rhombohedral lanthanum aluminum oxide, complex formed by an oxygen vacancy defect and a substitutional fluorine impurity at the oxygen site, in the lowest-energy configuration along its migration path by GGA-PBEsol (remark: rough, as the host's stress is far from linear; a rival form or path lies close; the pair may not be bound; not checked against measurements) => relaxation volume (charge state +1, electron reservoir at the VBM) -0.4 Å^3, relaxation volume ΔV_rel of the +1 charge state, Fermi energy at the conduction band edge -1.6 Å^3